DFT results

Crystal  Space group  Case  Functional  Result
cubic InLiPtZr  F-43m, cubic  +2% biaxial strain in the (001) plane  GGA-PBEsol  energy relative to the unstrained structure 7.146 meV per atom; avg. in-plane stress (+ = tension) 3.432 GPa
tetragonal Ag2CuSiTe4  I-42m, tetragonal  +2% uniaxial strain along [001]  PET-OMAD-S (machine-learned potential)  energy relative to the unstrained structure 1.155 meV per atom; σ (uniaxial, tension positive) 0.670 GPa
Ba3CaSe4  P4/mmm  -3% uniaxial strain along [110]  PET-OMat-S (machine-learned potential)  energy relative to the unstrained structure 8.886 meV per atom; σ (uniaxial, tension positive) -2.878 GPa
cubic boron nitride  F-43m, cubic  +0.75% shear strain between [110] and [001]  LDA  energy relative to the unstrained structure 0.476 meV per atom; shear stress τ 3.583 GPa
monoclinic C2GeSi4Sn5  Cm, monoclinic  -1% biaxial strain in the (001) plane  HSEsol  energy relative to the unstrained structure 2.795 meV per atom; avg. in-plane stress (+ = tension) -2.154 GPa
monoclinic Pb2SSe  C2/m, monoclinic  -3% biaxial strain in the (001) plane, other dimensions held  GGA-PBEsol  energy relative to the unstrained structure 23.61 meV per atom; avg. in-plane stress (+ = tension) -5.014 GPa
monoclinic cadmium metastannate  P21/m, monoclinic  -2.25% uniaxial strain along [010]  r2SCAN-L  energy relative to the unstrained structure 4.350 meV per atom; σ (uniaxial, tension positive) -3.981 GPa
Pb3SnSe4  R-3m  -1% biaxial strain in the (0001) plane  GFN1-xTB (tight binding)  energy relative to the unstrained structure 1.334 meV per atom; avg. in-plane stress (+ = tension) -0.872 GPa